{"compound": "La at the Σ5 (310)[001] symmetric tilt grain boundary in fcc Cu", "system": "substituting for Cu 1.6 Å from the boundary plane, one solute atom per 0.81 nm²", "method": "r2SCAN meta-GGA", "remark": "this method missed its lab check", "ΔE_seg (bulk Cu substitutional reference, negative = exothermic segregation) [eV]": -1.76}